Computed values

* Sm6ReO12 [P21/c]: r²SCAN shear modulus μ 56 GPa, Young's modulus 147 GPa
* rock-salt titanium carbide [Fm-3m]: r²SCAN shear modulus μ 193 GPa, Young's modulus 466 GPa [measured: shear modulus = 183 GPa (polycrystal, 298 K), Young's modulus = 450 GPa (refractory fibre)]
* CuNiMn2O6 [P1]: r2SCAN+U shear modulus μ 73 GPa, Young's modulus 196 GPa
* Ta4C3S2 [R3m]: r²SCAN shear modulus μ 63 GPa, Young's modulus 153 GPa
* Pd5BH4 [C2/m]: r²SCAN shear modulus μ 30 GPa, Young's modulus 84 GPa
* SrBe11As2P6 [I-4m2]: r2SCAN+rVV10 shear modulus μ 65 GPa, Young's modulus 157 GPa
* Ni2FeF6 [P21/c]: r2SCAN+U shear modulus μ 41 GPa, Young's modulus 110 GPa
* Ti8N7 [Fm-3m]: r²SCAN shear modulus μ 151 GPa, Young's modulus 381 GPa